formula & method & remark & result \\
\hline
O diffusion along the Σ13 (431)[-111] symmetric tilt grain boundary in fcc Cu & r2SCAN & this method missed its lab check & migration barrier of the interstitial O (along [-111]) 0.46 eV; migration barrier of the interstitial O (along [2-57]) 0.87 eV \\
migration of O atoms through the bulk molybdenum lattice & RPBE+D4 & the same calculation in r2SCAN missed its lab check; the path in the bulk is nearly flat, and its top is unsure & migration barrier of the interstitial O 0.06 eV \\